wurtzite SiGe in P63mc was studied in GGA-PBE, where its lattice constant a equals 3.943 Å, its lattice constant c equals 6.511 Å, its density equals 3.815 g/cm³, its mean distance to the nearest neighbour equals 2.419 Å and its shortest distance between two atoms other than H equals 2.419 Å.
Within GGA-PBEsol, the (110) surface of AlSb in F-43m (4.4 Å film) is found to have a surface energy of 0.54 J/m2.